Crystal; System; Method; I-Cl distance [Å]
gaseous ICl⁻; doublet, anion of: iodine monochloride; ωB97X-D3(BJ); 2.845